Simulation summary

crystal  case  theory  remark  TS energy (relative to the isolated molecule and bare glass) [eV]  reaction barrier measured from the molecule's most stable state beside the bond [eV]
a-Hf2Si2O5N2  reaction Si-O + H2 → Si-H + H-O of one molecule with one Si-O bond, at one 1.63 Å bond picked for a low product, with the attacked Si bonded to 1 O and 3 N, and the leaving O to 1 Si and 2 Hf at angles of 123° and 126° to the bond  r2SCAN on r2SCAN+rVV10 geometries  barely checked against measurements; a learned potential made the glass; probably about 0.2 eV too low, to judge by coupled cluster on molecules; the search is unsure in glasses with a metal; the highest of 2 saddles; a higher saddle may lie on the way  3.57  3.68